r²SCAN predicts that AuCa4 (No. 43) has an imaginary part of the dielectric constant due to interband transitions at 3 eV of 1.6 and an imaginary part of the dielectric constant due to interband transitions at 5 eV of 2.3.
r²SCAN predicts that ordered Hf0.5Zr0.5Ag (No. 99) has a rigidity modulus of 52.8 GPa, an elastic modulus (E) of 138 GPa, a Poisson ratio of 0.31, a crystal density of 10.3 g/cm³, a bulk modulus of 121 GPa and a universal anisotropy index A^U of 1.0.
r²SCAN gives Na3SeF (No. 221) an energy above the hull (EAH) of 17 meV/atom, a cohesion energy of 3.25 eV/atom and a crystal density of 3.09 g/cm³.
r²SCAN+U predicts that CuSrAs2O7 (No. 14) has a minimum arsenic–oxygen bond distance d_min of 1.65 angstrom, a minimum copper–oxygen bond distance d_min of 1.92 angstrom and a minimum strontium–oxygen bond distance d_min of 2.51 angstrom.